Calculations on PbYAgS2Se [Cmcm, No. 63] with AM05 yield a CBM effective mass of 0.46 m0.

With LDA, we obtain for NaSbOCl4 [C2/m, No. 12] a CBM effective mass of 0.38 m0.

Calculations on ordered Mg0.25Cd0.25Hg0.5Te [I-42m, No. 121] with r2SCAN yield a CBM effective mass of 0.07 m0.

Calculations on Cs2Na2HgAs2 [R-3m, No. 166] with LDA yield a CBM effective mass of 0.27 m0.

With PBEsol, we obtain for K2WO4 [Fd-3m, No. 227] a CBM effective mass of 0.56 m0.

Calculations on InAl2P3 [Imm2, No. 44] with PBEsol (remark: doubtful) yield a CBM effective mass of 0.33 m0.

With rVV10, we obtain for Na2ThBr6 [P-31m, No. 162] (remark: doubtful) a CBM effective mass of 8.98 m0.

Calculations on As3PO4F4 [P1, No. 1] with HSE06+D3(BJ) yield a CBM effective mass of 0.98 m0.

Calculations on Mg2PbS3 [P-3m1, No. 164] with LDA yield a CBM effective mass of 0.38 m0.

Calculations on ZnTiN2 [I-42d, No. 122] with r2SCAN yield a CBM effective mass of 0.73 m0.

With PBEsol, we obtain for CaMgTe2 [R-3m, No. 166] a CBM effective mass of 0.33 m0.

Calculations on Ba3In4O9 [R-3] with r2SCAN yield a CBM effective mass of 0.27 m0.

With r2SCAN, we obtain for CsRbCa2P2 [P4mm] a CBM effective mass of 0.30 m0.

With r2SCAN, we obtain for CaCl4 [P-1, No. 2] (remark: doubtful) a CBM effective mass of 1.46 m0.

With SCAN+rVV10, we obtain for AlNbO4 [Cmmm] a CBM effective mass of 0.91 m0.

With HISS, we obtain for Rb2PbSb2 [Ibam] a CBM effective mass of 1.28 m0.